{"formula": "an isolated pair of neutral Ti and Ba atoms", "case": "lowest electronic state found, spin-unrestricted", "xc": "scalar-relativistic MP2", "remark": "unlike r2SCAN's", "N_α − N_β at R = 1.8 Å": 0.00, "N_α − N_β at R = 2 Å": 0.00}
{"formula": "isolated system of one neutral scandium atom and one neutral silver atom", "case": "spin treatment: unrestricted, state: lowest found", "xc": "scalar-relativistic r2SCAN", "N_α − N_β at R = 2.2 Å": 2, "N_α − N_β at R = 2.4 Å": 2}
{"formula": "an isolated pair of neutral Si and Ag atoms", "case": "lowest electronic state found, spin-unrestricted", "xc": "scalar-relativistic PBE0", "remark": "unlike r2SCAN's", "N_α − N_β at R = 1.5 Å": 1}
{"formula": "isolated system of one neutral oxygen atom and one neutral arsenic atom", "case": "spin treatment: unrestricted, state: lowest found", "xc": "scalar-relativistic LDA", "remark": "unlike r2SCAN's", "N_α − N_β at R = 0.2 Å": 1}
{"formula": "isolated system of one neutral sulfur atom and one neutral barium atom", "case": "spin treatment: unrestricted, state: lowest found", "xc": "scalar-relativistic r2SCAN", "remark": "spin-contaminated, so the true ground state's may differ", "N_α − N_β at R = 0.3 Å": 2}
{"formula": "isolated system of one neutral calcium atom and one neutral xenon atom", "case": "spin treatment: unrestricted, state: lowest found", "xc": "scalar-relativistic LDA", "remark": "unlike r2SCAN's", "N_α − N_β at R = 1.2 Å": 2, "N_α − N_β at R = 1.3 Å": 2}
{"formula": "an isolated pair of neutral Ne and Lu atoms", "case": "lowest electronic state found, spin-unrestricted", "xc": "scalar-relativistic r2SCAN", "N_α − N_β at R = 1.4 Å": 1, "N_α − N_β at R = 1.5 Å": 1, "N_α − N_β at R = 1.6 Å": 1, "N_α − N_β at R = 1.8 Å": 1, "N_α − N_β at R = 2 Å": 1, "N_α − N_β at R = 2.2 Å": 1}
{"formula": "isolated system of one neutral niobium atom and one neutral iridium atom", "case": "spin treatment: unrestricted, state: lowest found", "xc": "scalar-relativistic PBE0", "remark": "unlike r2SCAN's", "N_α − N_β at R = 0.35 Å": 2, "N_α − N_β at R = 0.6 Å": 2, "N_α − N_β at R = 1.2 Å": 2}
{"formula": "isolated system of one neutral lithium atom and one neutral iodine atom", "case": "spin treatment: unrestricted, state: lowest found", "xc": "scalar-relativistic r2SCAN", "N_α − N_β at R = 1.5 Å": 0.00, "N_α − N_β at R = 1.6 Å": 0.00, "N_α − N_β at R = 1.8 Å": 0.00, "N_α − N_β at R = 2 Å": 0.00}
{"formula": "isolated system of one neutral nickel atom and one neutral molybdenum atom", "case": "spin treatment: unrestricted, state: lowest found", "xc": "scalar-relativistic r2SCAN", "N_α − N_β at R = 0.25 Å": 2, "N_α − N_β at R = 0.3 Å": 0.00, "N_α − N_β at R = 0.35 Å": 2, "N_α − N_β at R = 0.4 Å": 2, "N_α − N_β at R = 0.45 Å": 2, "N_α − N_β at R = 0.5 Å": 2}
{"formula": "isolated system of one neutral sodium atom and one neutral tungsten atom", "case": "spin treatment: unrestricted, state: lowest found", "xc": "scalar-relativistic r2SCAN", "N_α − N_β at R = 2 Å": 5, "N_α − N_β at R = 2.2 Å": 5, "N_α − N_β at R = 2.4 Å": 5, "N_α − N_β at R = 2.6 Å": 5}
{"formula": "an isolated pair of neutral Cr and Sb atoms", "case": "lowest electronic state found, spin-unrestricted", "xc": "scalar-relativistic r2SCAN", "remark": "spin-contaminated, so the true ground state's may differ", "N_α − N_β at R = 2.2 Å": 3, "N_α − N_β at R = 2.4 Å": 3}
{"formula": "isolated system of one neutral rubidium atom and one neutral strontium atom", "case": "spin treatment: unrestricted, state: lowest found", "xc": "scalar-relativistic r2SCAN", "N_α − N_β at R = 1.4 Å": 1, "N_α − N_β at R = 1.5 Å": 1, "N_α − N_β at R = 1.6 Å": 1, "N_α − N_β at R = 1.8 Å": 1, "N_α − N_β at R = 2 Å": 1, "N_α − N_β at R = 2.2 Å": 1}
{"formula": "an isolated pair of neutral Sr and Rh atoms", "case": "lowest electronic state found, spin-unrestricted", "xc": "scalar-relativistic MP2", "remark": "unlike r2SCAN's", "N_α − N_β at R = 0.45 Å": 1}
{"formula": "isolated system of one neutral rhenium atom and one neutral bismuth atom", "case": "spin treatment: unrestricted, state: lowest found", "xc": "scalar-relativistic MP2", "remark": "unlike r2SCAN's", "N_α − N_β at R = 1.5 Å": 0.00, "N_α − N_β at R = 2 Å": 0.00, "N_α − N_β at R = 2.2 Å": 0.00}
{"formula": "isolated system of one neutral argon atom and one neutral antimony atom", "case": "spin treatment: unrestricted, state: lowest found", "xc": "scalar-relativistic r2SCAN", "N_α − N_β at R = 2 Å": 1, "N_α − N_β at R = 2.2 Å": 1, "N_α − N_β at R = 2.4 Å": 1, "N_α − N_β at R = 2.6 Å": 3, "N_α − N_β at R = 2.8 Å": 3, "N_α − N_β at R = 3 Å": 3}